The band of the antisymmetric N-H stretch of weakly hydrogen-bonded NH2 bonded to Al (6 modes per cell) at the reacting site before the step N-H* + MoO2Cl2 → N-MoO2Cl* + HCl on AlN(10-10) with NH$_2$ and H coadsorbed one per site on all first-layer Al and N atoms respectively (0.9 nm² surface cell) was studied in r²SCAN+rVV10, where its average length of the bonds undergoing the stretching vibration equals 1.013 Å and its k$_∥$ (Cartesian, interatomic, along the bond) equals 41.3 eV/Å².

Within HSE, W$_\text{Hf}$ in monoclinic hafnia (space group P2$_1$/c, No. 14) (charge -2, spin 1, about C1 symmetry, nucleus: O with 2 Hf at 2.01 to 2.04 Å and 1 W at 2.05 Å, 2.05 Å from the atom with the most spin) (remark: this charge is never the stable one) is found to have a site-projected net spin of p character (PAW sphere) of 0.040 electrons.

the gas-phase dissociation AlH2(NHtBu) → AlH(NHtBu) + H was studied in ωB97M-V//ωB97X-D3(BJ) (remark: not checked against measurements), where its energy required to break the bond at T = 0 K equals 3.72 eV.

A Ga atom (bonded to 4 O at 1.77 to 1.89 Å) in low-density amorphous InGaZnO$_4$ (4.75 g/cm³) (sample 3, generated by quenching, no defect introduced) was studied in HSE06 on r²SCAN geometries (remark: such values missed their lab check; a learned potential made the glass), where its ⁷¹Ga NMR quadrupolar coupling parameter C_Q equals -23.5 MHz.